Computed values

α-cristobalite SiO$_2$(101) with a single-silanol density of 4.9 nm⁻², band of the O-H stretch of hydrogen-bonded OH bonded to Si (the higher in wavenumber of 2 such; one mode per cell) at the reacting site before the step In-O-H* + HfCl4 → In-O-HfCl3* + HCl (earlier: InMe3 binds at O-H and loses Me as CH4, then H2O replaces the grafted group's Me with OH, releasing CH4 (twice)), 1.6 nm² surface cell by DFT-PBEsol (remark: not checked against measurements; rough, from few k-points) -> IR intensity per cell summed over both in-plane directions 720 km/mol